Within DD-PBE0 on HSE06 geometries, Ir in an interstitial position in alpha-quartz SiO$_{2}$ (P3$_{2}$21, No. 154) (charge 0, spin 1/2, about C1 symmetry, nucleus: Si with 4 O at 1.64 to 2.03 Å and 1 Ir at 2.25 Å, 2.25 Å from the atom with the most spin) (remark: the isotropic part lacks core polarization) is found to have an isotropic hyperfine interaction with the ²⁹Si nucleus of 43.2 MHz and an axial component b of the ²⁹Si hyperfine tensor (A∥ = a + 2b) of 1.32 MHz.

Within DFT (r2SCAN), W on Hf's site near the interface of monoclinic HfO2(001) on amorphous SiO2 (d = 1.1 Å from interface 2 into the monoclinic HfO$_{2}$ layer, site with 7 O nearest neighbours) (remark: one site in one model; one charge is only metastable; includes a wider rearrangement of the stack; the same calculation in HSE06 missed its lab check) is found to have a thermodynamic transition level ε(-2/-3) referenced to the valence band maximum of monoclinic HfO$_{2}$ of 4.99 eV.

Within r2SCAN+rVV10, initially bare rutile SnO2(110), after replacing 7.0 O per nm² by 2 Br each (1.29 nm² cell) (remark: a rebuilt layer, which a real surface needn't reach; sensitive to the slab's thickness) is found to have a broken back-bond count per simulation cell of 20.

Within DD-PBE0 on HSE06 geometries, a pair made of Si on the Hf site and La on the Zr site in ZrHfO$_{4}$ (Pc, No. 7) (polar orthorhombic phase, Hf and Zr in alternate (001) planes, charge 0, spin 1/2, about C1 symmetry, nucleus: Zr with 7 O at 2.03 to 2.41 Å, 2.05 Å from the atom with the most spin) (remark: a lower, rearranged state exists; the isotropic part is numerically unsure by about 3 MHz; the isotropic part lacks core polarization) is found to have an isotropic ⁹¹Zr HFCC of 8.23 MHz.